With r²SCAN, we obtain for a nearest-neighbor Ta(Mo)–Cl(S) pair in 2H-MoS2 (2H polytype, at the measured lattice, charge 0) (remark: such values missed their lab check, which had only other elements) a S 2p XPS binding energy shift from the pristine host (initial-state approximation, one atom 2.5 Å away from the defect center) of -0.20 eV, a S 2p binding-energy shift from the defect-free crystal in the initial-state approximation (average of 2 atoms 2.6 Å from the defect center) of -0.28 eV, a Mo 3d binding-energy shift from the defect-free crystal in the initial-state approximation (average of 2 atoms 2.6 Å from the defect center) of 0.12 eV, a mean S 2p BE shift vs. defect-free bulk in the initial-state approximation (2 atoms 3.4 Å from the defect centre, lower-valued of 2 groups at this distance) of -0.27 eV, an initial-state ΔEB(S 2p) w.r.t. perfect crystal (one atom at r = 3.4 Å from defect center, higher-valued of 2 site types at this r) of 0.04 eV and a Mo 3d binding-energy shift from the defect-free crystal in the initial-state approximation (average of 2 atoms 3.4 Å from the defect center) of -0.09 eV.